perovskite BaTiO3:Na,Nb (4 Na_Ba + 4 Nb_Ti per 8 f.u.), one quasi-random cell, stress-free, space group Cc, pseudocubic axes a ≤ b ≤ c
functional: PBEsol on r2SCAN+rVV10 geometries
remark: not checked against measurements
average BEC of Ti along a: 6.64 e
average Born effective charge of Ti along the b axis: 6.17 e
mean Ti Born charge Z* parallel to the c axis: 6.17 e
average BEC of Nb along a: 8.22 e
average Born effective charge of Nb along the b axis: 7.83 e
mean Nb Born charge Z* parallel to the c axis: 7.83 e